DFT results

When Sc(Me-amd)Cp adsorbed on Sc/Si-terminated ScSi(010) (axes c < a < b) (Me-amd: N,N'-dimethylacetamidinate) is calculated with rev-vdW-DF2, the net QTAIM charge on the adsorbate is -0.50 e, the change in work function due to adsorption of one adsorbate per 1.6 nm² is -0.33 eV and the highest-frequency harmonic mode of the adsorbate is 3133 1/cm.

We ran rev-vdW-DF2 on Ru(EtCp)(dmpd) adsorbed on Ru(10-15) precovered with 5.9 O per nm² (1.69 nm² cell, dmpd: 2,4-dimethylpentadienyl) (remark: the layer rearranges into a higher form than its reference, and a lower one may exist; the search may have missed a lower arrangement of the layer) and found that its net QTAIM charge on the adsorbate is 0.23 e, its ΔWF on adsorption is -1.37 eV and its highest-frequency harmonic mode of the adsorbate is 3153 1/cm.